Calculations on TaRu2Al6 [Fmmm] with PET-OMat-S (machine-learned potential) yield a volume per atom of 15.0 Å³ per atom.

Calculations on Ti₃Pd₅ intermetallic [No. 123] (under uniaxial strain of -1.2% in the [100] direction) with PET-OMat-S (machine-learned potential) yield a strain energy of 0.086 meV atom⁻¹ and a longitudinal stress in uniaxial tension (+) or compression (−) of -0.146 GPa.

With DFT (r2SCAN), we obtain for K2SiAsP [Ima2] a ΔH_f of -0.60 eV per atom.

With DFT (r2SCAN), we obtain for sodium aluminum fluoride [No. 139] (external pressure of 15 GPa) (remark: doubtful) an orientationally averaged effective hole mass (harmonic average) of 4.546 m0.

With DFT (LDA), we obtain for Ti2MoCoIr2Si3 [Amm2] a near-Fermi-level density of states (DOS, window half-width ≈ 0.2 eV) of 0.745 states/eV per atom.

Calculations on beryllium manganese oxide (BeMnO₂) [No. 122] with r²SCAN+SOC (remark: not the ground state) yield a magnetic moment per atom of 1.25 μB per atom.

Calculations on magnesium beryllium nickel sulfide (Mg₅BeNiS₈) [No. 71] with PBE0 yield a computed direct band gap of 2.120 eV.

With MACE-MPA-0 (machine-learned potential), we obtain for Ca₂NiLi₃Ga₄ intermetallic [No. 115] a ΔH_f of -0.30 eV per atom.